r2SCAN+rVV10 predicts that trigonal germanium dioxide (101̄0) on top of cubic aluminum (111) (remark: an idealized interface; this method failed its lab check) has an inverse interface capacitance with both electronic and lattice screening of -0.2 m²/F and an additional equivalent oxide thickness (EOT) including ionic relaxation of -0.1 Å.
r2SCAN+rVV10 gives tetragonal Zr₃GeO₈ (103) on top of cubic iron (110) (remark: an idealized interface; this method failed its lab check) an inverse interface capacitance with both electronic and lattice screening of 0.4 m²/F and an additional equivalent oxide thickness (EOT) including ionic relaxation of 0.2 Å.
r2SCAN+rVV10 gives cubic magnesium oxide (100) on top of cubic ruthenium aluminide (100) (remark: an idealized interface; this method failed its lab check) an inverse interface capacitance with both electronic and lattice screening of -0.4 m²/F and an additional equivalent oxide thickness (EOT) including ionic relaxation of -0.1 Å.
r2SCAN+rVV10 predicts that monoclinic ScAl₃N₄ (010) on top of monolayer molybdenum diselenide (remark: an idealized interface; this method failed its lab check) has an inverse interface capacitance with both electronic and lattice screening of 3.6 m²/F and an additional equivalent oxide thickness (EOT) including ionic relaxation of 1.2 Å.
r2SCAN+rVV10 predicts that rhombohedral aluminum fluoride (101̄4) on top of cubic platinum (110) (remark: an idealized interface; this method failed its lab check) has an inverse interface capacitance with both electronic and lattice screening of -3.7 m²/F and an additional equivalent oxide thickness (EOT) including ionic relaxation of -1.3 Å.
r2SCAN+rVV10 gives silica (100) (I4̄2d) on top of hexagonal tungsten carbide (112̄0) (remark: an idealized interface; this method failed its lab check) an inverse interface capacitance with both electronic and lattice screening of -1.9 m²/F and an additional equivalent oxide thickness (EOT) including ionic relaxation of -0.6 Å.
r2SCAN+rVV10 predicts that Fd-3m MgAl2O4(100) on Fm-3m Al(100) (remark: an idealized interface; this method failed its lab check) has an inverse interface capacitance with both electronic and lattice screening of 0.9 m²/F and an additional equivalent oxide thickness (EOT) including ionic relaxation of 0.3 Å.
r2SCAN+rVV10 gives monoclinic HZO (001) on top of cubic copper (100) (remark: an idealized interface; this method failed its lab check) an inverse interface capacitance with both electronic and lattice screening of 0.9 m²/F and an additional equivalent oxide thickness (EOT) including ionic relaxation of 0.3 Å.
r2SCAN+rVV10 gives Fd-3m MgAl2O4(100) on Fm-3m Rh(100) (remark: an idealized interface; this method failed its lab check) an inverse interface capacitance with both electronic and lattice screening of 0.5 m²/F and an additional equivalent oxide thickness (EOT) including ionic relaxation of 0.2 Å.
r2SCAN+rVV10 gives Pnma CaZrO3(010) on Fm-3m Al(100) (remark: it rests on a soft mode; an idealized interface; this method failed its lab check) an inverse interface capacitance with both electronic and lattice screening of -1.4 m²/F and an additional equivalent oxide thickness (EOT) including ionic relaxation of -0.5 Å.
r2SCAN+rVV10 predicts that cubic lanthanum aluminate (110) (distorted by relaxation) on top of tetragonal iridium oxide (100) (remark: an idealized interface; this method failed its lab check) has an inverse interface capacitance with both electronic and lattice screening of 1.7 m²/F and an additional equivalent oxide thickness (EOT) including ionic relaxation of 0.6 Å.
r2SCAN+rVV10 predicts that orthorhombic ScAlN₂ (010) on top of orthorhombic nickel monosilicide (001) (remark: carriers leaked into the film; an idealized interface; this method failed its lab check) has an inverse interface capacitance with both electronic and lattice screening of -0.2 m²/F and an additional equivalent oxide thickness (EOT) including ionic relaxation of -0.1 Å.